[optB88-vdW//rev-vdW-DF2] SiClCH3(a) → CH3(a) + SiCl(a) at the Si-terminated Mo3Si(110) surface (remark: the same calculation in rev-vdW-DF2 missed its lab check): activation barrier from the adsorbed reactant = 1.28 eV
[RPBE on PBEsol geometries] cubic Cu in #225, Co on Cu's site at the 1/2⟨110⟩ edge dislocation, Burgers vector b = 1/2⟨110⟩, ξ = ⟨112⟩, glide on (111), linear defect density of 1 per 8.7 Å (remark: the same calculation in r2SCAN missed its lab check; only the best place tried, as it's hardly bound or is repelled): binding energy to the dislocation (positive if they attract) = -0.04 eV